Simulation summary

Task: estimate the r2SCAN+D3(BJ) result for BCT-ZnO(100) surface (film thickness 5.5 Å).
Answer: calculated minimum direct band gap 1.811 eV
Measurements on bulk ZnO (P63mc) find a band gap of 3.44 eV.

Q: What does DFT-PBE give for NbRe3S4Te4 in #160?
A: The density of states within about 0.4 eV of the Fermi energy is 0.385 states/eV per atom.

Task: estimate the MACE-MPA-0 (machine-learned potential) result for CoZnTe2(11-20) surface in #160 (film thickness 6.2 Å).
Answer: γ_surf 0.22 J/m2

Task: estimate the DFT-r2SCAN result for RuOs3 in #44.
Answer: density of states within about 0.4 eV of the Fermi energy 0.648 states/eV per atom

Q: What does DFT-PBEsol give for Pd(111) surface (film thickness 6.7 Å)?
A: The γ_surf is 1.71 J/m2.
Experimentally, Pd (fcc, Fm-3m) has a mean surface energy of 2.1 J/m².

Task: estimate the DFT-PBE result for Na substituting for Zr in ZrFePdSi2 in I-4m2 (1 in 5).
Answer: cell length a 3.889 Å, lattice constant c 9.927 Å, average of the 16 shortest interatomic distances from the doping site 3.080 Å and ΔV_atom/V_atom 1.116 %

Task: estimate the DFT-PBEsol result for Ti3CoNi2GeSi2 in #6.
Answer: mean atomic volume 12.9 Å^3/atom

Q: What does r2SCAN+rVV10 give for Ni2TlS2(101) surface in #139 (film thickness 10.7 Å)?
A: The density of states within about 0.2 eV of the Fermi energy is 0.854 states/eV per atom.

Q: What does DFT-PBEsol give for ordered Hf0.5Zr0.5O2(100) surface in #59 (film thickness 3.6 Å)?
A: The ionization potential is 6.13 eV.

Q: What does RPBE give for an indium atom occupying a hafnium lattice site in HfNbO4 in #115 (site fraction 1/4)?
A: The density of states within about 0.4 eV of the Fermi energy is 0.377 states/eV per atom.

Task: estimate the DFT-PBEsol result for Al2InGaTe4 in #23.
Answer: mean separation ⟨d⟩ between aluminum and its 4 closest neighbors 3.004 Å

Task: estimate the PBE+D3 result for ordered SnS0.25Se1.75 in #6.
Answer: conduction-band effective mass 0.28 mₑ

Task: estimate the DFT-PBEsol result for a neutral Ag vacancy in Ag3Zn in Pm-3m (32-atom cell).
Answer: average outward movement of the atoms coordinating the defect site -0.049 Å and maximum host-atom displacement Δr_max 0.070 Å

Q: What does DFT-r2SCAN give for a neutral missing zinc atom (site 5 of 5) in MgZn5O6 in #156 (calculated in a cell of 36 atoms)?
A: The average outward movement of the atoms coordinating the defect site is 0.290 Å and the maximum host-atom displacement Δr_max is 0.323 Å.

Q: What does r2SCAN+D3(BJ) give for an atomically thin sheet of Sb2Se2Te in #160 (3-layer) (remark: doubtful)?
A: The conduction band minimum below the vacuum level is 5.32 eV.

Q: What does RPBE give for Ti2Mo2CN(100) surface in #119 (film thickness 6.4 Å)?
A: The work function Φ is 3.36 eV.

Task: estimate the RPBE result for a neutral missing magnesium atom in MgZnGeO4 in #74 (calculated in a cell of 28 atoms).
Answer: total spin moment per cell 1.999 μ_B and largest on-site spin moment 0.394 μ_B

Q: What does DFT-r2SCAN give for Cs2LiGaH4F2 in #12?
A: The mean atomic volume is 16.4 Å^3/atom.

Task: estimate the DFT-PBEsol result for B2 RuAl(110) surface in #221 (film thickness 6.4 Å).
Answer: density of states within about 0.2 eV of the Fermi energy 0.995 states/eV per atom

Q: What does DFT-r2SCAN give for a cobalt atom occupying a vanadium lattice site in C15 ZrV2 in #227 (site fraction 1/16)?
A: The energy of substitution is -1.53 eV.

Task: estimate the WC result for NbV in #221.
Answer: mean atomic volume 15.3 Å^3/atom

Q: What does DFT-PBEsol give for a neutral missing oxygen atom (site 4 of 4) in Mg5Cd2O7 in #12 (supercell size: 42 atoms, reference: pure elements)?
A: The ΔEf is 4.20 eV.

Q: What does DFT (LDA) give for a neutral missing silicon atom in Ta2Si in #140 (calculated in a cell of 24 atoms)?
A: The density of states within about 0.4 eV of the Fermi energy is 0.674 states/eV per atom.

Q: What does DFT (LDA) give for an atomically thin sheet of As4P3I3 in #8 (4-layer)?
A: The density of states within about 0.2 eV of the Fermi energy is 0.344 states/eV per atom.